[DFT-LDA] NiRu2Al3 (P-3m1): E_form = -0.70 eV atom⁻¹
[vdW-DF2] La2InN (#194) (remark: doubtful: it includes the strain energy of another functional's geometry): E_form = -0.84 eV atom⁻¹
[RPA@r2SCAN] KSe (#194): E_form = -1.13 eV atom⁻¹
[PET-OMat-S (machine-learned potential)] In4Ga3Sb3As4 (#160): E_form = -0.16 eV atom⁻¹
[r2SCAN meta-GGA] YNiB2 (Amm2): E_form = -0.40 eV atom⁻¹
[r2SCAN meta-GGA] Sc2Pd2CuAu (#38): E_form = -0.73 eV atom⁻¹
[r2SCAN+D3(BJ)] As2SO (#2): E_form = -0.40 eV atom⁻¹
[MACE-MPA-0 (machine-learned potential)] Sc2FeRuIn2 (Amm2): E_form = -0.25 eV atom⁻¹
[rVV10] Mo2SSe3 (C2/m): E_form = -0.68 eV atom⁻¹
[DFT (PBEsol)] BaCd3Se4 (P63/mmc): E_form = -0.82 eV atom⁻¹
[HSE06 hybrid DFT] Mg2ZrCu (#139): E_form = -0.07 eV atom⁻¹
[RPA@r2SCAN] CaMg2N2O8 (#147): E_form = -1.38 eV atom⁻¹